When the (11-20) surface of Al2NP (P3m1) (7.0 Å film) is calculated with HSEsol, the theoretical band gap E_g is 2.33 eV.